In<sub>2</sub>Si<sub>2</sub>Sn<sub>3</sub> (Pm) by r²SCAN => computed energy band gap 0.0 eV
KNaNb<sub>2</sub>O<sub>4</sub> (P-3m1) by HSE => computed smallest valence-to-conduction band separation at the same k-point 2.34 eV, computed E<sub>gap</sub> with SO coupling 2.12 eV
C11b NbSi<sub>2</sub> (I4/mmm) by r²SCAN => total magnetic moment per atom 0.0 Bohr magnetons per atom
BaThZr2ON4 (P4/mmm) by r²SCAN => density ρ 7.36 g/cc, energy above the convex hull of competing phases 48 meV per atom, E<sub>coh</sub> per atom 6.65 eV/atom
PtHfTeSe6 (P3m1) by r2SCAN+rVV10 => volume 24 Å3/atom
B<sub>3</sub>MnRe<sub>3</sub>Ru<sub>3</sub> (P6<sub>3</sub>mc) by a learned potential, on a structure that the potential relaxed and DFT didn't => MLIP-relaxed volume (no DFT relaxation) 11.30 Å3/atom, formation energy from a machine-learning potential on its own relaxed structure without DFT relaxation -0.219 eV/atom, machine-learned force field energy above the hull of competing phases (MLFF-optimised geometry, not optimised by DFT) 32 meV per atom
ZrW2O7 (Pc) by r2SCAN+rVV10 => total magnetic moment per atom 0.0 Bohr magnetons per atom
CaCO<sub>3</sub>·5H<sub>2</sub>O (Cc) by r2SCAN+rVV10 => total magnetic moment per atom 0.0 Bohr magnetons per atom